1. MgIn2N2 in R-3m: r2SCAN+rVV10 energy of formation -0.40 eV/atom
2. Pr5GeSi2 in I4/mcm: r2SCAN energy of formation -0.71 eV/atom